Simulation summary

Ag2HfBr2Cl4 [C2/m] by PET-OMAD-S+D3(BJ) (machine-learned potential) => shear modulus (VRH average) 8.56 GPa, Hill-averaged Young's modulus 22.88 GPa, maximum phonon frequency at Γ (simulation cell) 303.7 cm⁻¹, ΔH_mix relative to Ag₂HfCl₆ (P3̄1m) and Ag₂HfBr₆ (P3̄1m) -3.742 meV per atom, ν (Hill average) 0.336
monoclinic Na₆AsPS₈ [Pm] by PET-MAD-S 1.6 (machine-learned potential) => shear modulus (VRH average) 5.09 GPa, Hill-averaged Young's modulus 14.34 GPa, maximum phonon frequency at Γ (simulation cell) 537.8 cm⁻¹, ΔH_mix relative to Na₃AsS₄ (Pmn21) and Na₃PS₄ (Pmn21) -0.062 meV per atom, ν (Hill average) 0.409, polycrystalline P-wave velocity 4.089 km s⁻¹